{"compound": "LiSbS₃", "space_group": "R3c", "method": "r²SCAN", "formation energy from the elements [eV atom⁻¹]": -0.47}
{"compound": "ordered Sn₀.₁Si₀.₄Ge₀.₅", "space_group": "Cm", "method": "SevenNet-0 (machine-learned potential)", "remark": "without LO-TO splitting", "ω_max(Γ) [cm-1]": 335}
{"compound": "Sr₂SbNbTe₆", "space_group": "P3̄m1", "method": "PBEsol", "volumetric mass density [g/cm^3]": 5.652, "average nearest-neighbor distance [angstrom]": 2.962, "lattice constant a [angstrom]": 7.379, "cell parameter along the c axis [angstrom]": 7.200, "average distance from the Sr site to its 12 nearest neighbors [angstrom]": 3.843}
{"compound": "InSc2F9", "space_group": "Cmmm", "method": "PBE", "remark": "doubtful", "harmonic mean of the directional hole effective masses [m0]": 4.109}
{"compound": "ZrCo₆Ge₃Si₃", "space_group": "P6̄m2", "system": "(0001) in-plane biaxial strain of +2%", "method": "PBEsol", "εzz (z normal to the (0001) plane) [%]": -1.065}
{"compound": "Mn₂Fe₂PtNi₅", "space_group": "P4mm", "method": "PBE", "formation energy from the elements [eV atom⁻¹]": -0.03}
{"compound": "MoSSe", "system": "2D sheet, in-plane uniaxial ε = +1.5%, ⊥ shortest lattice translation", "method": "PBEsol", "average nearest-neighbor distance [angstrom]": 2.435, "distance between the outermost atomic planes [angstrom]": 3.211, "shortest center-to-vertex distance in the Mo coordination polyhedron [angstrom]": 2.397, "maximum distance from Mo to its first-shell neighbors [angstrom]": 2.522, "resulting in-plane strain in the transverse direction [%]": -0.315}
{"compound": "HfSSe", "space_group": "P3m1", "system": "(0001) in-plane biaxial strain of +1%", "method": "rev-vdW-DF2", "calculated smallest valence-to-conduction band gap at the same k-point [eV]": 1.597}
{"compound": "HfZr4N5", "space_group": "I4/m", "method": "PBEsol", "DOS within ~0.2 eV of EF [states/eV per atom]": 0.317}
{"compound": "RuCo", "space_group": "R-3m", "method": "PBEsol", "V/N [Å3/atom]": 12.1}
{"compound": "Al₃B₅As₈", "space_group": "Pm", "method": "PBEsol", "formation energy from the elements [eV atom⁻¹]": 0.18}
{"compound": "NaBiCl₄", "system": "2D sheet", "method": "PBEsol", "conduction band minimum below the vacuum level [eV]": 4.70}